Compound & Space group & System & Method & Remark & Result \\
\hline
θ-CuAl₂ grain boundary (asymmetric, 37°, planes (4̄ 3̄ 5)/(1̄ 0 1)) & - & - & LAK + Landauer transport & the same calculation in r2SCAN missed its lab check on pure metals' clean boundaries; a lower structure may exist; a form of nearly equal energy has another resistance & specific resistance 0.666 fΩ m²; mean electron reflection probability (incident from the (-4 -3 5) grain) 38.9 %; mean electron reflection probability (incident from the (-1 0 1) grain) 39.2 %; Landauer conductance per area 0.5859 ×10¹⁵ S/m² \\
amorphous InGaO_x (In/Ga = 1/5) & - & In atom (bonded to 6 O at 2.12 to 2.26 Å), quenched sample no. 2, free of defects & HSE06 on r2SCAN geometries & such values missed their lab check, which had only other elements; a learned potential made the glass; the sign means little, as η is near 1 & quadrupole coupling C_Q of ¹¹⁵In 102 MHz \\
Si2N2O & Cmc21 & Al on Si's site next to a vacancy of N, charge 0 & r2SCAN & - & Bader charge of O (one atom 2.0 Å from the defect's centre) -1.63 e; Bader charge of N (mean over 2 atoms 2.2 Å from the defect's centre) -2.32 e; Bader charge of Si (one atom 2.2 Å from the defect's centre) 2.29 e; Bader charge of Si (one atom 2.4 Å from the defect's centre) 2.36 e; Bader charge of N (one atom 2.8 Å from the defect's centre) -2.29 e; Bader charge of Si (mean over 2 atoms 3.0 Å from the defect's centre) 3.13 e \\
the gas-phase dissociative electron attachment e⁻ + MoCl(NH2) → Mo(NH2)⁻ + Cl & - & - & PBE0-D3(BJ)//ωB97X-D3(BJ) & not checked against measurements & thermochemical threshold energy at 0 K 4.02 eV \\
H₂S on the fully Si–F terminated Si(111) surface & - & molecular adsorption, coverage 0.87 nm⁻² & r2SCAN+rVV10 & not checked against measurements; an idealized termination & adsorption energy (negative if bound) -0.18 eV \\
monoclinic HfO₂ & P2₁/c, monoclinic & vacancy–indium complex (V(O)–In(Hf)), charge +2, spin 1/2, on the O site with 3 Hf at a mean 2.08 Å, about C1 symmetry, nucleus: Hf with 7 O at 2.06 to 2.24 Å, 3.38 Å from the atom with the most spin & HSE06 & the isotropic part lacks core polarization & isotropic ¹⁷⁷Hf hyperfine coupling a -2.76 MHz; axial ¹⁷⁷Hf hyperfine coupling b (A∥ = a + 2b) -0.11 MHz \\
amorphous ZrO2 between TiN(001) electrodes & - & Ti atom (bonded to 6 N at 2.09 to 2.13 Å; 4.2 Å into the electrode from the electrode's outer plane) in a stack & r2SCAN ΔSCF & atoms' shifts narrowly missed their lab check; one small model of the interface; the stack has a lower, rebuilt form & core-level Ti 2p3/2 binding energy (from the Fermi level, calibrated to one measured line) 455.14 eV; core-level Ti 2p binding-energy shift (relative to the mean line inside the electrode) 0.00 eV \\
wz-GaN with a cation-site Y concentration of 8.33% & - & biaxially strained (+3%) (0001) film, single Ga₄₄Y₄N₄₈ SQS, coherent polarization reversal through the layered hexagonal phase & LDA & the same calculation in r2SCAN+rVV10 missed its lab check; real films switch at far lower fields & intrinsic coercive field from the path's steepest slope (forward) 30.8 MV/cm; intrinsic coercive field from the path's steepest slope (backward) 30.8 MV/cm \\
formation of EtCp_ads and H_ads from EtCpH_ads on the Ru(101̄1) slab & - & EtCpH: 1-ethylcyclopentadiene & harmonic transition-state theory on RPBE//rev-vdW-DF2 & - & log10 of the forward rate constant in s⁻¹ (200 °C) 13.0; log10 of the forward rate constant in s⁻¹ (300 °C) 13.1; log10 of the forward rate constant in s⁻¹ (400 °C) 13.1; log10 of the backward rate constant in s⁻¹ (300 °C, per site at unit coverages) 6.8; log10 of the reaction probability per collision from the gas (300 °C) 0.0 \\
CuAu-I ordered In₀.₅Ga₀.₅As & P4̄m2, tetragonal & titanium atom occupying a gallium lattice site, atomically ordered alloy, global-minimum geometry for each charge state q & r2SCAN & not checked against measurements & lowest principal value of the elastic dipole (positive if it expands the crystal) (charge 0) 0.2 eV; middle principal value of the elastic dipole (positive if it expands the crystal) (charge 0) 2.7 eV; highest principal value of the elastic dipole (positive if it expands the crystal) (charge 0) 2.7 eV \\
aqueous complexation of [MoO₂(OH)₂(H₂O)] by H₃PO₄ to produce [MoO₂(H₂PO₄)(OH)(H₂O)₂] & - & ligand, in any protonation state: phosphate & ωB97M-V/SMD//B3LYP-D4 with no outer waters & not checked against measurements, and ωB97M-V/SMD's mean absolute error on binding constants is 8.1 log units & log10 of the equilibrium constant at 25 °C 1.3; standard Gibbs energy of reaction at 25 °C -7.4 kJ/mol \\
Mn(H₂O)₆²⁺ (aq) & - & octahedrally coordinated, sextet spin state & ωB97M-V/SMD//B3LYP-D4 with no outer waters & - & HOMO energy -10.016 eV; LUMO energy (may be a diffuse state) 0.285 eV; continuum solvation energy -900.8 kJ/mol; dipole moment (about the center of mass) 3.40 D \\
clean (0001) surface of cobalt & - & reaction Hf(NO3)4 → HfN4O12* (with its ring open), cell footprint 0.84 nm², gas pressure set to 10 Pa & transition-state theory on rev-vdW-DF2//r2SCAN+rVV10 & this method missed its lab check on sticking probabilities; a lower path may exist; a lower, reacted state exists & log10 of the reverse rate constant in s⁻¹ (250 °C) -6.3; log10 of the reaction probability per collision (250 °C) 0.0 \\
O-loss channel forming PbCl⁻ in DEA to gaseous PbOCl & - & - & CCSD(T)//ωB97X-D3(BJ) & not checked against measurements & thermochemical threshold energy at 0 K 1.37 eV \\
ZnO (P63mc) with Sb on 2.08% of the Zn sites (8.8×10²⁰ cm⁻³) & - & periodic array of neutral dopants, at the undoped r2SCAN lattice, site symmetry 3m, no spin-orbit coupling & HSE06 on r2SCAN geometries & not checked against measurements; another form is close in energy, and other methods may prefer it & calculated mean energy of the impurity band in the gap (above the valence band edge) 0.57 eV; calculated bottom of the impurity band in the gap (above the valence band edge) 0.50 eV; calculated top of the impurity band in the gap (above the valence band edge) 0.59 eV; filling of the impurity band in the gap 100 %; share on Sb of the impurity band in the gap 24 %; share on Sb's neighbors of the impurity band in the gap 51 % \\
Al(C₂F₃O₂)(H₂O)₅²⁺ (aq) & - & octahedral, singlet, ligand bound by 1 carboxyl O; ligand, in any protonation state: trifluoroacetate & ωB97M-V/SMD//B3LYP-D4 with no outer waters & - & intrinsic atomic orbital charge on Al 1.55 e; intrinsic atomic orbital charge on the trifluoroacetate ligand -0.63 e; mean intrinsic atomic orbital charge per water ligand 0.22 e; intrinsic atomic orbital charge on the most positive H 0.461 e \\
gas-phase ion-pair formation e⁻ + CoCp(CO)2 → Co(CO)2⁺ + Cp⁻ + e⁻ & - & - & r2SCAN-D4//ωB97X-D3(BJ) & not checked against measurements & thermochemical threshold energy at 0 K 9.43 eV \\
gas-phase reaction MoO2Br2 + SiH(OSiH3)3 → MoO2(Si(OSiH3)3)Br + HBr & - & second reactant: a molecular model of a hydride; surface modeled: silica & PBE0-D3(BJ)//ωB97X-D3(BJ) & not checked against measurements; another of the model's groups binds in the highest saddle, which may lie too low & activation enthalpy at 298 K (from separated reactants, singlet path) 137.0 kJ/mol \\
an isolated pair of neutral Rb and Rh atoms & - & lowest electronic state found, relative to the separate atoms & scalar-relativistic CCSD(T) & not checked against measurements & interaction energy (0.45 Å apart) 3417.9 eV; interaction energy (0.5 Å apart) 2444.9 eV; interaction energy (0.6 Å apart) 1360.4 eV; interaction energy (0.7 Å apart) 816.9 eV; interaction energy (0.8 Å apart) 503.4 eV; interaction energy (0.9 Å apart) 307.7 eV \\
α-quartz SiO2 & P3221 & C on Si's site, charge -1, spin 1/2, about C1 symmetry, nucleus: O with 1 C at 1.33 Å and 1 Si at 1.60 Å, 1.33 Å from the atom with the most spin & r2SCAN on HSE06 geometries & this charge is never the stable one & quadrupole coupling eQVzz/h of ¹⁷O -10.1 MHz; net spin on the atom (in its Voronoi cell) 0.076 electrons \\
C-doped tetragonal ZrO₂ (P42/nmc) with 6.25% of the cation sites substituted & - & cell and ions relaxed to zero stress, single Zr₃₀C₂O₆₄ SQS cell & r2SCAN+rVV10 & not checked against measurements; the tetragonal cell is distorted, and is tetragonal only on average & Hill bulk modulus 179 GPa; Hill shear modulus 59 GPa \\
4-layer stack of InSe in AbbA CaaC AccA CbbC stacking & - & stacking written from the bottom layer up, anion sites capitalized & LDA & not checked against measurements & spacing between the facing atomic planes of layers 1 and 2 (from the bottom) 2.876 Å; spacing between the facing atomic planes of layers 2 and 3 (from the bottom) 2.954 Å; spacing between the facing atomic planes of layers 3 and 4 (from the bottom) 2.876 Å \\
Hf₀.₅Zr₀.₅O₂ (polar orthorhombic, No. 29) doped with Ca and W on 6.25% and 6.25% of the cation sites respectively & - & zero stress, one Hf₁₄Zr₁₄Ca₂W₂O₆₄ SQS supercell, coherent switching, oxygen moving across the cation planes, Pbcm pathway & HSE06 on r2SCAN+rVV10 geometries & not checked against measurements & switching barrier 164.2 meV per formula unit \\
chlorine incorporated in place of oxygen in an amorphous oxide of In, Ga and Zn in the atomic ratio 5:1:6 & - & first shell of the O site before the defect is introduced: Ga at 1.84 Å, In at 2.06 and 2.16 Å & HSE06 & a learned potential made the glass; not checked against measurements; one site in one model & reaction energy of filling the O vacancy (negative if favourable) (from ½Cl2, charge 0 when empty and +1 when filled, Fermi level at the conduction band minimum) -0.74 eV; reaction energy of filling the O vacancy (negative if favourable) (from ½Cl2, charge +2 when empty and +1 when filled, Fermi level at the conduction band minimum) -1.46 eV \\
4H-SiC & - & helium interstitial defect, most stable configuration on the diffusion path & HSE06 & a rival form or path lies close; not checked against measurements & lowest principal value of the elastic dipole (positive if it expands the crystal) (charge 0) 3.5 eV; middle principal value of the elastic dipole (positive if it expands the crystal) (charge 0) 5.6 eV; highest principal value of the elastic dipole (positive if it expands the crystal) (charge 0) 5.6 eV \\
gas-phase EI fragmentation pathway SiH₂I + e⁻ → SiH₂ + I⁺ + 2e⁻ & - & - & r2SCAN-D4//ωB97X-D3(BJ) & not checked against measurements & thermochemical threshold energy at 0 K 13.03 eV \\
short-circuited SrRuO₃/BaTiO₃/SrRuO₃ (001) capacitor with a tetragonal P4mm film and RuO₂-terminated electrodes & - & 17 cation planes thick, ending in BaO, cubic perovskite SrRuO3 strained to fit the film, abrupt single-domain model, with La in place of all the outermost cations at its top interface, polarized away from the top interface & spin-polarized r2SCAN+rVV10 on geometries relaxed without spin & the same calculation in HSE06 missed its lab check; sensitive to spin; a band edge is near the Fermi level in r2SCAN+rVV10, so carriers may spill into the film & electron barrier (interface that the polarization points away from) 0.15 eV; electron barrier (interface that the polarization points toward) 0.12 eV; hole barrier (interface that the polarization points away from) 2.07 eV; hole barrier (interface that the polarization points toward) 2.10 eV \\
gas-phase oxidative addition Rh(C2H4)2(acac) + HCl → RhH(C2H4)2(acac)Cl & - & acac: acetylacetonate & ωB97M-V//ωB97X-D3(BJ) & this method missed its lab check on transition metals' reaction enthalpies & reaction enthalpy at 298 K -10.6 kJ/mol; Gibbs energy of reaction at 100 °C and 1 bar 40.4 kJ/mol; Gibbs energy of reaction at 200 °C and 1 bar 54.1 kJ/mol; Gibbs energy of reaction at 300 °C and 1 bar 67.8 kJ/mol; Gibbs energy of reaction at 400 °C and 1 bar 81.4 kJ/mol \\
an extra Al atom in porous organosilicate glass (SiCOH) with two methyl groups to three Si & - & charge 0, mean over cells & PBEsol on r2SCAN geometries & not checked against measurements; the glass is a bond-switching model; a lower path may be missing & barrier to migrate 10 Å from its lowest site 2.15 eV \\
a-InGaZnO₄ obtained at a quenching rate of 270 K ps⁻¹ & - & O atom (bonded to 3 In and 1 Ga; 2.92 Å from the defect) at an O vacancy holding one H (charge +1; as H on metal; the missing O was bonded to 2 In, 1 Ga and 1 Zn; nearest metals Ga at 1.8 Å, In at 2.2 Å, In at 2.3 Å, Zn at 2.4 Å and In at 3.6 Å) & HSE06 on r2SCAN geometries & such values missed their lab check; a learned potential made the glass & quadrupole coupling C_Q of ¹⁷O 2.00 MHz \\
initially bare Al(100), after adsorbing 9.4 O per nm² & - & 1.27 nm² cell & r2SCAN+rVV10 & a rebuilt layer, which a real surface needn't reach; from a provisional projection & mean ICOHP of the intact back bonds to Al before the modification (surface Al bonded to 3 O of the added atoms) -2.20 eV; mean ICOHP of the intact back bonds to Al after the modification (surface Al bonded to 3 O of the added atoms) -1.19 eV \\
InP (F-43m) with 6.25% of the P atoms replaced by S (1.2×10²¹ cm⁻³) & - & ordered neutral dopants, r2SCAN+rVV10 lattice parameters of the pristine host, spin-orbit coupling neglected & HSE06 on r2SCAN geometries & this method missed its lab check & calculated change in the band gap (undoped host with as many electrons in jellium) -0.054 eV \\